Crystal; Symmetry; System; Functional; Remark; Result
MgCaZn3Se5; Imm2, orthorhombic; -; r2SCAN meta-GGA; -; ε(0) 8.7
Sr2BiNbO6; C2/m, monoclinic; -; TASK; -; calculated lowest direct band-gap energy E_dir 2.810 eV
Hf3S3Se2Te; P3m1; -; r2SCAN+rVV10; -; ΔEf -1.60 eV per atom
V4NbC4; I4/m; -; HSE06 hybrid DFT; -; ΔEf -0.65 eV per atom
InAl3P3Sb; Pmm2; -; DFT-LDA; -; ΔEf -0.38 eV per atom
GaBr2I; P63/mmc, hexagonal; -1.5% biaxial strain in the (11-20) plane; r2SCAN meta-GGA; -; "total energy per atom referenced to zero strain 0.719 meV per atom; ⟨σ∥⟩ (tension positive) -0.177 GPa"
TiVWCo; Imm2, orthorhombic; -; r2SCAN meta-GGA; -; "unit-cell parameter a 4.256 Å; unit-cell parameter b 4.256 Å; c-axis length 6.019 Å; crystal density 10.40 g/cm3; mean distance to the closest neighbouring atom 2.606 Å; mean W–neighbor distance (8 nearest neighbors) 2.606 Å"
V3Mo2; R-3m, rhombohedral; -2.25% uniaxial strain along [0001]; HSE06 hybrid DFT; without LO-TO splitting; maximum zone-center phonon frequency (no LO-TO splitting) 287 cm⁻¹